{"compound": "Ca2MgIn9", "space_group": "P4/mmm", "method": "DFT-r2SCAN", "absorption of a small sphere in water (400 to 700 nm) [μm²/μm³]": 8.0, "absorption of a small sphere in water (700 to 1350 nm) [μm²/μm³]": 1.6}
{"compound": "CaCuIn3", "space_group": "I4mm", "method": "DFT-r2SCAN", "absorption of a small sphere in water (400 to 700 nm) [μm²/μm³]": 12, "absorption of a small sphere in water (700 to 1350 nm) [μm²/μm³]": 6.1}
{"compound": "Ag4Ga5Al", "space_group": "P2/m", "method": "DFT-r2SCAN", "absorption of a small sphere in water (400 to 700 nm) [μm²/μm³]": 8.2, "absorption of a small sphere in water (700 to 1350 nm) [μm²/μm³]": 2.0}
{"compound": "Ca3Pt2Bi3", "space_group": "Cmcm", "method": "r2SCAN+rVV10", "absorption of a small sphere in water (400 to 700 nm) [μm²/μm³]": 15, "absorption of a small sphere in water (700 to 1350 nm) [μm²/μm³]": 6.1}
{"compound": "Sr2MgPd2Zn", "space_group": "Ibam", "method": "DFT-r2SCAN", "absorption of a small sphere in water (400 to 700 nm) [μm²/μm³]": 31, "absorption of a small sphere in water (700 to 1350 nm) [μm²/μm³]": 4.4}
{"compound": "HfNbAs", "space_group": "Pnma", "method": "DFT-r2SCAN", "absorption of a small sphere in water (400 to 700 nm) [μm²/μm³]": 13, "absorption of a small sphere in water (700 to 1350 nm) [μm²/μm³]": 4.9}
{"compound": "Heusler LaAu2In", "space_group": "Fm-3m", "method": "DFT-r2SCAN", "absorption of a small sphere in water (400 to 700 nm) [μm²/μm³]": 30, "absorption of a small sphere in water (700 to 1350 nm) [μm²/μm³]": 3.1}
{"compound": "La3Mg2Ag", "space_group": "P4/mmm", "method": "DFT-r2SCAN", "absorption of a small sphere in water (400 to 700 nm) [μm²/μm³]": 22, "absorption of a small sphere in water (700 to 1350 nm) [μm²/μm³]": 5.4}